Simulation summary

Formula	System	Theory	Remark	Result
isolated Fe⁰–Ge⁰ atom pair	lowest electronic state found, relative to the separate atoms	scalar-relativistic PBE0	not checked against measurements	interaction potential at an internuclear distance of 2 Å -1.489 eV
bare, unpassivated (-111) surface of the monoclinic polymorph of HfO2	S atom (bonded to 2 H, and to Hf of the surface; donating an H bond to O) of intact adsorbed H2S, coverage 0.76 per nm²	PBEsol ΔSCF on r²SCAN+rVV10 geometries	not checked against measurements; at best metastable, as a reacted form is lower	S 2p3/2 CLS relative to S coordinated to 2 H in an isolated H2S molecule -1.42 eV